First-principles data

| crystal | space group | system | functional | calculated band gap [eV] |
|---|---|---|---|---|
| NaPdAu3C6N6 | P312 | - | PBEsol+DMFT | 1.1 |
| RaMoF6 | R-3m | +2% biaxial strain in the (11-20) plane | r2SCAN | 0.5 |
| C2N2O | Cmce | - | PBEsol | 5.1 |
| RbAgC2 | P42/mmc | in the CsAgC2 lattice | DD-PBE0 | 4.9 |